Simulation summary

r²SCAN gives Ti2Se2S (Immm) (remark: the magnetic order is undecided) a net spin moment of 0.00 μB per atom.

r²SCAN predicts that trigonal BiSbTe$_{2}$ (P3m1) has a net spin moment of 0.00 μB per atom.

r2SCAN+rVV10 gives rhombohedral HfNF (R$\bar{3}$m) a net spin moment of 0.00 μB per atom.

r²SCAN predicts that cubic cobalt distannide (CoSn$_{2}$) (Fm$\bar{3}$m) has a net spin moment of 0.00 μB per atom.

r2SCAN+U predicts that FeF2 (Pbca) has a net spin moment of 0.00 μB per atom. Measurements on FeF2 (amorphous) find a saturation moment per atom of 1.3 μB (film, approximate; saturated at high field, below 21 K, magnetization).

r²SCAN predicts that rhombohedral KSn$_{3}$SbTe$_{5}$ (R3m) has a net spin moment of 0.00 μB per atom.

r²SCAN gives calcium ferrite-type NaScTiO$_{4}$ a net spin moment of 0.00 μB per atom.

r2SCAN+rVV10 gives cubic Ra$_{2}$BiAcO$_{6}$ (Fm$\bar{3}$m) a net spin moment of 0.00 μB per atom.

r2SCAN+rVV10 predicts that TlScSe2 (R-3m) has a net spin moment of 0.00 μB per atom.

HSE06 gives tetragonal BaHfN$_{2}$ (P4/nmm) a net spin moment of 0.00 μB per atom.

r²SCAN predicts that tetragonal Na$_{2}$BaSnS$_{4}$ (I$\bar{4}$2d) has a net spin moment of 0.00 μB per atom.

r2SCAN+rVV10 gives Be3B (Cmcm) a net spin moment of 0.00 μB per atom.

r2SCAN+D4 predicts that tetragonal zirconium silicon telluride (ZrSiTe) (P4/nmm) has a net spin moment of 0.00 μB per atom.

PBEsol gives monoclinic PdOsSb$_{2}$Se$_{2}$ (P2$_{1}$) a net spin moment of 0.00 μB per atom.

PBE predicts that Zr3Ru (P4/mmm) has a net spin moment of 0.00 μB per atom.

r²SCAN gives CdSiP2 (I-42d) a net spin moment of 0.00 μB per atom.